Calculated properties

r2SCAN + Landauer transport run on hcp-Ru Σ7 (0001) twist GB with O at the boundary, interstitial site, solute coverage 0.75 atoms/nm² (remark: this method missed its lab check on pure metals' clean boundaries; the solute changed the boundary's structure; may not be converged) finished: additional specific resistance due to the solute = -0.024 fΩ m², ASR (area-specific resistance) = 0.603 fΩ m², average electron reflection coefficient = 50.4 %, Landauer conductance per unit area = 0.8359 ×10¹⁵ S/m²
r2SCAN + Landauer transport run on O at the asymmetric 52.2° grain boundary (3 -4 0)/(2 -11 10) (Σ75) in fcc Rh, lowest arrangement found, 1.85 solute atoms per nm² (remark: this method missed its lab check on pure metals' clean boundaries; the solute changed the boundary's structure) finished: additional specific resistance due to the solute = 0.055 fΩ m², ASR (area-specific resistance) = 0.468 fΩ m², average reflection probability R for electrons incident from the (3 4̄ 0) grain = 52.4 %, average reflection probability R for electrons incident from the (2 1̄1 10) grain = 51.9 %, Landauer conductance per unit area = 1.114 ×10¹⁵ S/m²
r2SCAN + Landauer transport run on Sn-decorated Σ13(510)/[001] STGB in bcc-Mo, substitutional at Mo site, 1.32 solute atoms/nm² (remark: this method missed its lab check on pure metals' clean boundaries; may not be converged) finished: additional specific resistance due to the solute = 0.204 fΩ m², ASR (area-specific resistance) = 0.792 fΩ m², average electron reflection coefficient = 49.4 %, Landauer conductance per unit area = 0.6240 ×10¹⁵ S/m²
PBEsol + Landauer transport run on Mn replacing Si at the (011) twin boundary of C54-type TiSi₂, areal solute density 0.88 atoms/nm², lattice parameters ordered a < b < c (remark: the same calculation in r2SCAN missed its lab check on pure metals' clean boundaries; what a magnetic solute adds depends strongly on the functional; the functionals differ on the solute's moment; may not be converged) finished: additional specific resistance due to the solute = 0.278 fΩ m², ASR (area-specific resistance) = 1.06 fΩ m², average electron reflection coefficient = 39.3 %, Landauer conductance per unit area = 0.3708 ×10¹⁵ S/m²
r2SCAN + Landauer transport run on interstitial N at the Σ11 (113)[1-10] symmetric tilt grain boundary in L12 Al3Sc, solute concentration per unit boundary area: 0.9 nm⁻² (remark: this method missed its lab check on pure metals' clean boundaries; may not be converged) finished: additional specific resistance due to the solute = 0.13 fΩ m², ASR (area-specific resistance) = 1.87 fΩ m², average electron reflection coefficient = 51.7 %, Landauer conductance per unit area = 0.2764 ×10¹⁵ S/m²
LAK + Landauer transport run on C at the Σ9 (111)/(-1-15)[1-10] asymmetric tilt grain boundary in fcc Cu, interstitial site, solute coverage 1.0 atoms/nm² (remark: the same calculation in r2SCAN missed its lab check on pure metals' clean boundaries; a lower structure may exist; may not be converged) finished: additional specific resistance due to the solute = 0.098 fΩ m², ASR (area-specific resistance) = 0.244 fΩ m², average reflection probability R for electrons incident from the (111) grain = 21.1 %, average reflection probability R for electrons incident from the (1̄1̄5) grain = 21.8 %, Landauer conductance per unit area = 0.8803 ×10¹⁵ S/m²
r2SCAN + Landauer transport run on titanium on the Ru sublattice at the Σ3 (111)[11̄0] symmetric tilt grain boundary in RuAl with the CsCl structure, solute concentration per unit boundary area: 3.24 nm⁻² (remark: this method missed its lab check on pure metals' clean boundaries; may not be converged) finished: additional specific resistance due to the solute = 0.76 fΩ m², ASR (area-specific resistance) = 2.26 fΩ m², average electron reflection coefficient = 75.9 %, Landauer conductance per unit area = 0.3350 ×10¹⁵ S/m²
r2SCAN + Landauer transport run on P at the Σ7 (321)[-111] symmetric tilt grain boundary in bcc W, interstitial, 5.32 solute atoms per nm² (remark: this method missed its lab check on pure metals' clean boundaries; may not be converged) finished: additional specific resistance due to the solute = 0.71 fΩ m², ASR (area-specific resistance) = 1.89 fΩ m², average electron reflection coefficient = 61.1 %, Landauer conductance per unit area = 0.3234 ×10¹⁵ S/m²
r2SCAN + Landauer transport run on interstitial H at the Σ7 (321)[-111] symmetric tilt grain boundary in CsCl-type NiAl, 1.09 solute atoms per nm² (remark: this method missed its lab check on pure metals' clean boundaries; may not be converged) finished: additional specific resistance due to the solute = -0.016 fΩ m², ASR (area-specific resistance) = 0.723 fΩ m², average electron reflection coefficient = 43.0 %, Landauer conductance per unit area = 0.5945 ×10¹⁵ S/m²
PBEsol + Landauer transport run on Ag at the Σ5 (210)[001] symmetric tilt grain boundary of Ir (fcc), substitutional at Ir site, 6.05 solute atoms/nm² (remark: the same calculation in r2SCAN missed its lab check on pure metals' clean boundaries; may not be converged) finished: additional specific resistance due to the solute = 0.356 fΩ m², ASR (area-specific resistance) = 0.804 fΩ m², average electron reflection coefficient = 62.4 %, Landauer conductance per unit area = 0.7768 ×10¹⁵ S/m²